{"formula": "a single Ru adatom on Ta(110) under 1.5% of biaxial compression", "xc": "r2SCAN+rVV10", "shortest distance to an Ta atom at the most stable adsorption site [angstrom]": 2.41, "height above the topmost atom of the clean surface at the most stable adsorption site [angstrom]": 1.72, "atoms-in-molecules (AIM) charge at the lowest-energy site [e]": -0.98, "magnitude of the Hirshfeld atomic spin population N↑ − N↓ of the adatom at the minimum-energy site [Bohr magnetons]": 0.00}